Calculated properties

r2SCAN gives Nb4SnSiC2 (space group P-6m2) a plasma frequency of 4.27 eV, a r.m.s. Fermi speed of 4.51 ×10⁵ m/s, a resistivity–mean free path product (ρλ) of 14.8 ×10⁻¹⁶ Ω m², a lowest Drude plasma frequency of 2.63 eV, a maximum plasma frequency of 4.89 eV and a best-axis ρλ of 11.3 ×10⁻¹⁶ Ω m².
r2SCAN predicts that Cs2YMg3F12 (space group R-3m) has a plasma frequency of 0.58 eV, a r.m.s. Fermi speed of 0.59 ×10⁵ m/s, a resistivity–mean free path product (ρλ) of 92.6 ×10⁻¹⁶ Ω m², a lowest Drude plasma frequency of 0.18 eV, a maximum plasma frequency of 0.69 eV and a best-axis ρλ of 65.0 ×10⁻¹⁶ Ω m².
r²SCAN+rVV10 gives BaCuAmSe3 (space group Cmcm) a plasma frequency of 1.39 eV, a r.m.s. Fermi speed of 2.07 ×10⁵ m/s, a resistivity–mean free path product (ρλ) of 57.0 ×10⁻¹⁶ Ω m², a lowest Drude plasma frequency of 0.50 eV, a maximum plasma frequency of 1.97 eV and a best-axis ρλ of 29.5 ×10⁻¹⁶ Ω m².
r2SCAN gives Hf2NiAs (space group P21/m) a plasma frequency of 3.07 eV, a r.m.s. Fermi speed of 3.40 ×10⁵ m/s, a resistivity–mean free path product (ρλ) of 19.7 ×10⁻¹⁶ Ω m², a lowest Drude plasma frequency of 1.99 eV, a maximum plasma frequency of 4.32 eV and a best-axis ρλ of 10.8 ×10⁻¹⁶ Ω m².
r2SCAN predicts that NaPtCd2 (space group Fm-3m) has a plasma frequency of 7.14 eV, a r.m.s. Fermi speed of 10.5 ×10⁵ m/s and a resistivity–mean free path product (ρλ) of 10.5 ×10⁻¹⁶ Ω m².
r2SCAN gives BaAuInAl2 (space group I4mm) a plasma frequency of 5.03 eV, a r.m.s. Fermi speed of 7.94 ×10⁵ m/s, a resistivity–mean free path product (ρλ) of 15.7 ×10⁻¹⁶ Ω m², a lowest Drude plasma frequency of 4.27 eV, a maximum plasma frequency of 5.37 eV and a best-axis ρλ of 13.5 ×10⁻¹⁶ Ω m².
r2SCAN gives ScPd8Te2 (space group Immm) a plasma frequency of 3.09 eV, a r.m.s. Fermi speed of 3.20 ×10⁵ m/s, a resistivity–mean free path product (ρλ) of 19.5 ×10⁻¹⁶ Ω m², a lowest Drude plasma frequency of 2.63 eV, a maximum plasma frequency of 3.70 eV and a best-axis ρλ of 15.0 ×10⁻¹⁶ Ω m².
r2SCAN predicts that Ba3Ag3Au2 (space group Cmcm) has a plasma frequency of 2.59 eV, a r.m.s. Fermi speed of 4.34 ×10⁵ m/s, a resistivity–mean free path product (ρλ) of 34.1 ×10⁻¹⁶ Ω m², a lowest Drude plasma frequency of 2.45 eV, a maximum plasma frequency of 2.83 eV and a best-axis ρλ of 29.7 ×10⁻¹⁶ Ω m².
r²SCAN+U+rVV10 predicts that MgV8O20 (space group Pm) has a plasma frequency of 0.56 eV, a r.m.s. Fermi speed of 1.05 ×10⁵ m/s, a resistivity–mean free path product (ρλ) of 179 ×10⁻¹⁶ Ω m², a lowest Drude plasma frequency of 0.01 eV, a maximum plasma frequency of 0.97 eV and a best-axis ρλ of 60.7 ×10⁻¹⁶ Ω m².
r2SCAN gives Ba8Pd4Pt (space group R-3m) a plasma frequency of 2.14 eV, a r.m.s. Fermi speed of 4.07 ×10⁵ m/s, a resistivity–mean free path product (ρλ) of 46.9 ×10⁻¹⁶ Ω m², a lowest Drude plasma frequency of 2.13 eV, a maximum plasma frequency of 2.15 eV and a best-axis ρλ of 45.3 ×10⁻¹⁶ Ω m².
r2SCAN predicts that Sc2VFe5B2 (space group P4/mbm) has a plasma frequency of 2.24 eV, a r.m.s. Fermi speed of 2.05 ×10⁵ m/s, a resistivity–mean free path product (ρλ) of 22.3 ×10⁻¹⁶ Ω m², a lowest Drude plasma frequency of 1.04 eV, a maximum plasma frequency of 3.60 eV and a best-axis ρλ of 9.18 ×10⁻¹⁶ Ω m².
r²SCAN+rVV10 gives Ba2AgS2I2 (space group I4/mmm) a plasma frequency of 2.46 eV, a r.m.s. Fermi speed of 8.16 ×10⁵ m/s, a resistivity–mean free path product (ρλ) of 66.5 ×10⁻¹⁶ Ω m², a lowest Drude plasma frequency of 0.11 eV, a maximum plasma frequency of 3.02 eV and a best-axis ρλ of 44.4 ×10⁻¹⁶ Ω m².